formula  space group  theory  remark  result
Zn16Ni7Ti6  Fm-3m  DFT-r2SCAN  -  μ_0M_s 0.19 T; spin polarisation at the Fermi level 1 %
PaOTeI  R3m  r2SCAN+rVV10  -  hole effective mass in the ab plane 0.75 m₀; c-axis hole effective mass 3.3 m₀
MgBa2As2  Ibam  r2SCAN+rVV10  -  G 19.0 GPa; E 49.4 GPa; ν 0.30; mass density 4.70 g/cm³; bulk modulus −V(∂P/∂V) 41.4 GPa; universal anisotropy index A^U 0.43
MoPd6Au  P4/mmm  DFT-r2SCAN  -  ΔH_f -0.10 eV per atom
C14H12O6S3  C2/c  r2SCAN+rVV10  -  mean Bader atomic volume of carbon 8.9 Å^3; mean Bader atomic volume of hydrogen 6.6 Å^3; mean Bader atomic volume of oxygen 16.9 Å^3; mean Bader atomic volume of sulfur 17.7 Å^3
Ir2AlO6  P321  DFT-r2SCAN  metallic, and in good metals electrons carry most of the heat  Pugh's ratio B/G 2.03; v_l 6.77 km s⁻¹; transverse acoustic velocity 3.69 km s⁻¹; Debye sound velocity v_D 4.11 km s⁻¹; Θ_D 571 K; minimum lattice thermal conductivity 1.7 W m⁻¹ K⁻¹
CuPtTa2  Pmm2  DFT-r2SCAN  -  mean Bader atomic volume of tantalum 15.4 Å^3; mean Bader atomic volume of platinum 19.6 Å^3; mean Bader atomic volume of copper 12.8 Å^3
Sn3MgBa  I4mm  DFT-r2SCAN  -  plasma frequency 5.23 eV; r.m.s. Fermi speed 9.36 ×10⁵ m/s; interconnect figure of merit ρλ 18.7 ×10⁻¹⁶ Ω m²; lowest free-carrier plasma energy 1.51 eV; largest intraband plasma frequency 6.31 eV; product of resistivity and electron mean free path along the most favourable axis 13.2 ×10⁻¹⁶ Ω m²